Calculated properties

We ran r2SCAN+rVV10 on the band of the scissor of CH2 bonded to C and N (mixed with the antisymmetric deformation of CH3 bonded to C; 2 modes per cell) at the reacting site after the step O-H* + SiMe3(NEt2) → O-SiMe2(NEt2)* + CH4 on α-cristobalite SiO2(101) with 4.9 single silanols per nm² (1.6 nm² cell) (remark: such values missed their lab check in r2SCAN+rVV10; the product may have lower forms) and found that its harmonic wavenumber (intensity-weighted mean) is 1501 cm-1 and its harmonic wavenumber with D in place of H is 1097 cm-1. When a loss peak (mostly the Si-H stretch of SiH bonded to Ge and two Si) in the infrared difference spectrum (after less before, reacting groups only, field normal to the surface, 20 cm-1 line width) of the step BH3(g) → BH2* + H* (at two bonded surface atoms (bare Ge and bare Ge)) on otherwise H-terminated Si(110) (cell area 1.3 nm²) is calculated with r2SCAN+rVV10 (remark: the product may have lower forms), the harmonic wavenumber is 2129 cm-1.